DFT results

InSbS3 (C2/m), -0.5% biaxial strain in the (100) plane / r²SCAN+D3(BJ) / distance from In to its farthest first-shell neighbor: 2.639 angstrom / ε⊥ (normal to the (100) plane): 0.366 %
InAl3Ga2N6 (No. 8), -3% biaxial strain parallel to (001) / r²SCAN / distance from In to its farthest first-shell neighbor: 2.152 angstrom / ε⊥ (normal to the (001) plane): 1.606 %